According to DFT-LDA, KLiTe [P4/nmm, tetragonal] (+3% biaxial strain parallel to (001), zero out-of-plane strain) has an elastic strain energy of 7.143 meV per atom and a direction-averaged in-plane stress σip (positive for tension) of 1.511 GPa.

According to GGA-PBE, Ba2TiSnO6 [P4/mmm, tetragonal] (external pressure of 6 GPa) has a lattice parameter a of 4.055 Å, a lattice parameter c of 8.073 Å, a mass density of 6.721 g/cm³, a mean distance to the closest neighbouring atom of 2.160 Å, a shortest Sn–neighbor distance in the first coordination shell of 2.027 Å and a first-shell Sn bond distance (max.) of 2.094 Å.

According to GGA-PBEsol, Nb2WMo2 [R-3m, rhombohedral] ((0001) plane strained biaxially by -1%) (remark: doubtful) has an elastic strain energy of 3.860 meV per atom.

According to SevenNet-l3i5 (machine-learned potential), Pb2SnTiO6 [R3m, rhombohedral] has a volume of 13.5 Å³ per atom.